Calculated properties

## cadmium zinc selenide CdZn3Se4 (P-43m, #215)
G0W0 from r²SCAN (with r²SCAN's spin-orbit coupling added) results
calculated least direct gap by G0W0 with spin-orbit coupling: 2.25 eV
calculated excess of the least direct gap over the band gap by G0W0 with spin-orbit coupling: 0.00 eV